Computed values

formula	symmetry	case	theory	remark	result
second intermediate in the aqueous cleavage of the Si-As bond of SiH2(OH)-AsH2 (a cluster model of arsenic-doped silicon) by NH2O⁻	-	3 further explicit waters, etchant at 1 mol/L, associative path; at this point: with the bond broken and a new group on the center	B3LYP-D4/C-PCM	-	Si-As bond distance (bond to the leaving group) 4.307 Å
initially bare Ag(111), after adsorbing 3.5 F per nm²	-	reaction F(g) → F(surface), 0.86 nm² cell	rev-vdW-DF2//r²SCAN+rVV10	r2SCAN+rVV10 missed its lab check	avg. reaction energy, zero to current coverage -3.71 eV
the gas-phase ligand exchange MoO2(C2H5)Br + Zn(C2H5)2 → MoO2(C2H5)2 + Zn(C2H5)Br	-	-	ωB97X-D3(BJ)	-	length of the new molybdenum–carbon bond in the first reaction product 2.10 Å; MBO(Mo–C) for the new bond in the first product 0.99; Hirshfeld atomic charge of molybdenum in product 1 0.87 e; Zn-Br distance (new bond, second product) 2.24 Å; Mayer bond order of the new Zn-Br bond in the second product 1.04; Hirshfeld partial charge q(Zn) in the second product 0.48 e
Ni2Al3	P-3m1	Br at an interstitial site, Br on the Ni site with the host atom pushed off it, p(Br2) = 1 bar, assuming no compound formation	PBEsol on rescaled r²SCAN geometries	not checked against measurements; the lowest interstitial has a host atom off its site, which may take a high barrier to reach	log10 of the bromine solubility (atoms per host atom) at 100 °C -43.2; log10 of the bromine solubility (atoms per host atom) at 400 °C -25.8; log10 of the bromine solubility (atoms per host atom) at 800 °C -17.6
fluorinated (001) surface of monoclinic HfO2 with 7.6 bridging F per nm²	-	recoil ejection of Hf from the surface, kick 25° from the outward normal at a random open azimuth to the Hf atom, which has 4 Hf-O and 2 Hf-F bonds to the surface and lies 1.13 Å below the highest atom, 1.06 nm² cell at 0 K, one trajectory after a recoil of 30.67 eV, the departing fragment being the kicked atoms with any ligands that hung on them, less any that have broken away	r²SCAN molecular dynamics	may be off, as the trajectory didn't conserve energy well	local magnetic moment of the ejected fragment (atomic spheres) at 288.87 fs 0.00 μB; local magnetic moment of the ejected fragment (atomic spheres) at 322.61 fs 0.00 μB; local magnetic moment of the ejected fragment (atomic spheres) at 375.05 fs 0.00 μB
non-crystalline In-Zn oxide of metal composition In:Zn = 5:1	-	O atom (neighbours In at 2.22 Å (which has 6 O), In at 2.22 Å (5 O), In at 2.25 Å (6 O), In at 2.29 Å (5 O); 2.43 Å from the defect) at an O vacancy (charge +2; the missing O was bonded to 3 In; nearest metals In at 2.3 Å, In at 2.4 Å, In at 2.4 Å, In at 3.2 Å and In at 3.5 Å)	HSE06 on r²SCAN geometries	such values missed their lab check; a learned potential made the glass	nuclear quadrupole coupling constant C_Q of ¹⁷O -2.78 MHz; EFG tensor asymmetry 0.65
OH-terminated amorphous SiO2 (4.1 OH nm⁻²)	-	band of the antisymmetric C-H stretch of CH3 bonded to C (2 modes per cell) at the reacting site after the step O-H* + O-Si(nPr)Cl2* → (O)2Si(nPr)Cl* + HCl (earlier: Si(nPr)Cl3 binds at O-H and loses Cl as HCl), cell area 1.5 nm²	PBEsol	not checked against measurements; one small patch, and a learned potential made the glass; the product may have lower forms; rough, from few k-points	in-plane IR intensity per cell (x + y) 45 km/mol
amorphous indium gallium zinc oxide with an atomic ratio of In:Ga:Zn = 1:3:6	-	Ga atom (bonded to 4 O at 1.82 to 1.89 Å) (the higher in coupling of 2 such), no defects, quench #7	r²SCAN with semicore states	such values missed their lab check; a learned potential made the glass	⁷¹Ga C_Q 18.5 MHz
cubic diamond (carbon)	-	substitutional W dopant, total magnetization (μB): 2 for q = 0, 1 for q = -1	HSE06	-	acceptor ionization energy (0/1-) 4.28 eV; (0/1-) thermodynamic transition level below the conduction band edge 1.02 eV
non-crystalline Ga-Zn oxide of metal composition Ga:Zn = 1:2	-	Zn atom (neighbours O at 1.98, 2.09 and 2.10 Å; H at 1.75 Å; nearest metal Ga at 2.74 Å; 1.68 Å from the defect) at an O vacancy holding one H (charge 0; as H on metal; the missing O was bonded to 2 Ga and 1 Zn; nearest metals Zn at 1.7 Å, Ga at 2.1 Å, Ga at 2.1 Å, Ga at 3.4 Å and Zn at 3.4 Å)	r2SCAN	a learned potential made the glass; it may ionize in a larger cell; this form is never the stable one in HSE06	spin-up minus spin-down s-electron count in the atomic PAW sphere 0.008 electrons; p-electron spin moment of the atom within its PAW sphere 0.012 electrons; d-orbital spin population in the atom's PAW sphere 0.014 electrons
adsorbate-free Ir(111) surface	-	ordered monolayer of the carboxylic acid C5H10O2 (R-COOH → RCOO* + ½ H2, R = butyl)	optB88-vdW on rev-vdW-DF2 geometries	this kind of calculation missed its lab check	grafting density giving the lowest per-molecule energy (of 3.93, 4.49 and 5.24) 4.49 molecules/nm²
AlCl3 on the mixed aluminum/ruthenium-terminated RuAl (110) surface	-	-	rev-vdW-DF2	-	nearest surface Ru distance from adsorbate Al 2.61 Å; shortest bond from adsorbate Al to surface Al 2.69 Å; nearest surface Ru distance from adsorbate Cl 2.62 Å; length of the longest Al-Cl bond within the adsorbed species 2.20 Å
gaseous ZnEt(OtBu)	-	name: (tert-butoxo)(ethyl)zinc	binary-encounter-Bethe (BEB) theory on Hartree-Fock orbitals with an ωB97M-V threshold	not checked against measurements	total ionisation cross section σ_ion for 10 eV electrons 0.107 Å²
cubic yttrium sesquioxide	Ia-3	O self-interstitial, total magnetization (μB): 1 for q = -1, 0 for q = -2	DD-r²SCAN	one charge is never the lowest (negative U); such values missed their lab check	emission bandwidth at 0 K for electron capture by a center of charge -1 0.63 eV
2H-MoS2	P63/mmc	Cl on S's site, net spin 0 μB at charge +1 and 1 μB at charge 0	HISS	such values missed their lab check	emission bandwidth at 0 K for electron capture by a center of charge +1 0.07 eV; photoluminescence linewidth at 0 K for recombination of a valence-band hole with the defect in charge state 0 0.23 eV
rutile germanium(IV) oxide	-	Os incorporated on the Ge sublattice, charge +1, spin 3/2, about D2h symmetry, nucleus: Ge with 6 O at 1.84 to 1.91 Å, 2.94 Å from the atom with the most spin, mean of 2 alike	HSE06	the ground state is unsure; the isotropic part lacks core polarization	isotropic ⁷³Ge hyperfine constant -10.8 MHz; ⁷³Ge anisotropic hf coupling A_aniso (A∥ = A_iso + 2A_aniso) -0.41 MHz